DFT results

Task: estimate the r2SCAN+rVV10 result for the reaction O-Zr(C5H5)(NMe2)2* + NH3 → O-Zr(NH2)(NMe2)2* + CpH (co-reactant's ligand exchange; following O-H* + ZrCp(NMe2)3 → O-Zr(C5H5)(NMe2)2* + HNMe2; the grafted Zr is bonded to one O of the surface) on hydroxylated α-cristobalite SiO2(101) (single silanols, 4.9 OH/nm²) (periodic cell with a 1.63 nm² cross section).
Answer: Hirshfeld charge Q_Hirsh (reacting N, TS) -0.33 e, Hirshfeld charge Q_Hirsh (reacting H, TS) 0.05 e, highest occupied level of the slab relative to the vacuum level after the reaction and removal of any gaseous product -5.29 eV, vacuum-referenced LUMO level of the slab after the step and desorption of any gaseous product -1.18 eV and outward dipole moment change Δμ per cell after the reaction step, relative to the surface before it, excluding any gas-phase product -0.11 e Å